DFT results

2H-WS₂, C on the W site
functional: HSE06
remark: this charge state isn't settled
distance from the C atom to its nearest neighbour, S (charge -4): 1.74 Å
displacement of the C atom from the lattice site (charge -4): 1.20 Å